crystal & symmetry & theory & maximum longitudinal piezoelectric stress coefficient [C/m²] & piezoelectric coefficient d$_{33}$ maximized over crystal orientation [pC/N] & highest piezoelectric d constant for shear deformation [pC/N] & hydrostatic d coefficient magnitude [pC/N] & piezoelectric voltage constant g$_{33}$ maximized over crystal orientation [mV m/N] & max. thickness-mode k² [%] \\
\hline
CaLaCrSnO$_{6}$ & Pc & r²SCAN+U and HSE06 & 0.12 & 1.0 & 1.5 & 0.4 & 6.7 & 0.0 \\
Zn$_{2}$GeSiAs$_{4}$ & I-4 & r2SCAN & 0.12 & 1.0 & 2.7 & 0.0 & 8.1 & 0.1 \\
Na$_{2}$CoGeO$_{4}$ & Pc & r²SCAN+U and HSE06 & 0.93 & 18.1 & 26.7 & 4.3 & 224 & 12.8 \\
Ca2Al2SiO7 & P21 & r2SCAN & 0.23 & 3.4 & 11.7 & 0.7 & 38.8 & 0.3 \\
Zr2FePdBi2 & I-42d & r2SCAN & 1.26 & 13.9 & 38.4 & 0.0 & 43.2 & 2.8 \\
BaSrZnN2 & I4mm & r2SCAN & 0.40 & 5.6 & 12.0 & 4.1 & 33.4 & 0.7 \\
Ag$_{2}$Al$_{2}$TeSe$_{3}$ & C2 & r²SCAN+rVV10 and r²SCAN & 0.27 & 6.0 & 13.9 & 1.0 & 76.7 & 1.0 \\
Ga2S3 & Imm2 & r2SCAN & 0.24 & 3.7 & 9.5 & 0.1 & 48.4 & 1.0 \\
Ba$_{3}$As$_{4}$ & Fdd2 & r²SCAN+rVV10 and r²SCAN & 0.13 & 2.5 & 4.6 & 2.2 & 17.9 & 0.2 \\
Mg$_{4}$Te$_{3}$S & Pmm2 & r²SCAN+rVV10 and r²SCAN & 0.22 & 5.1 & 8.9 & 0.1 & 77.0 & 1.0 \\
Sr$_{4}$GeTe$_{5}$ & I4 & r²SCAN+rVV10 and r²SCAN & 0.57 & 20.9 & 52.8 & 2.8 & 77.1 & 2.3 \\
GaRuSbO$_{6}$ & P4$_{2}$nm & r²SCAN and HSE06 & 0.15 & 0.5 & 1.1 & 0.4 & 3.7 & 0.0 \\